Simulation summary

## LiF2H (space group P63/mmc), neutral fluorine vacancy defect, 32-atom cell, chemical potentials of the pure elements
HSE06 results
E_form: 6.53 eV

## Zn2SSe (space group Cm), neutral selenium self-interstitial, 24-atom cell, chemical potentials of the pure elements
PBEsol results
E_form: 2.67 eV